[HSE06 hybrid DFT] AlN, defect pair of a vacant aluminum site and magnesium on the aluminum site, net spin 2 μB at charge +2 and 1 μB at charge +1, in a metastable form at charge +1 (remark: the same atoms are lower as another defect; one charge is never the lowest (negative U)): E(2+/1+) - E_VBM = 0.83 eV, E_CBM - E(2+/1+) = 4.77 eV